{"formula": "clinopyroxene NaFeGe2O6 (110) surface", "case": "13.1-Å-thick slab", "xc": "PET-OMat-S (machine-learned potential)", "remark": "not the ground state", "surface energy [J/m^2]": 0.57}
{"formula": "Zr5RuCo4", "sg": "P4/mmm", "case": "(110) surface, 9.0 Å film", "xc": "HSE06", "remark": "doubtful: it includes the strain energy of another functional's geometry", "surface energy [J/m^2]": 2.17}
{"formula": "tetragonal Fe2Al (110) surface", "sg": "I4/mmm", "case": "10.1-Å-thick slab", "xc": "MEAM (force field)", "surface energy [J/m^2]": 1.85}
{"formula": "monoclinic AgZnGaSe3 (010) surface", "sg": "Cm", "case": "8.0-Å-thick slab", "xc": "r2SCAN", "surface energy [J/m^2]": 0.31}
{"formula": "Heusler TiCo2Al (110) surface", "sg": "Fm-3m", "case": "6.1-Å-thick slab", "xc": "SevenNet-l3i5 (machine-learned potential)", "surface energy [J/m^2]": 1.86}
{"formula": "Mg2CdZnSe4", "sg": "P3m1", "case": "(11-20) surface, 6.3 Å film", "xc": "PBEsol", "surface energy [J/m^2]": 0.41}
{"formula": "MAX-phase V2GaC (10-10) surface", "case": "12.6-Å-thick slab", "xc": "HSE06", "remark": "doubtful: it includes the strain energy of another functional's geometry", "surface energy [J/m^2]": 3.20}
{"formula": "WMoIrAg", "sg": "Pmm2", "case": "(010) surface, 15.7 Å film", "xc": "r2SCAN", "surface energy [J/m^2]": 2.17}
{"formula": "tetragonal BaAu2GaGe (100) surface", "sg": "P4/nmm", "case": "6.9-Å-thick slab", "xc": "LDA", "remark": "doubtful: it includes the strain energy of another functional's geometry", "surface energy [J/m^2]": 1.02}
{"formula": "hexagonal NbIrCo (10-10) surface", "sg": "P6_3/mmc", "case": "10.9-Å-thick slab", "xc": "SevenNet-0 (machine-learned potential)", "surface energy [J/m^2]": 1.75}
{"formula": "Heusler PrAu2In (110) surface", "case": "5.0-Å-thick slab", "xc": "LDA+U", "remark": "doubtful: the cells may be in different spin or electronic states, so their differences needn't come from the stated change", "surface energy [J/m^2]": 0.27}
{"formula": "CePtIn", "sg": "P-62m", "case": "(10-10) surface, 6.5 Å film", "xc": "MACE-MPA-0 (machine-learned potential)", "surface energy [J/m^2]": 1.12}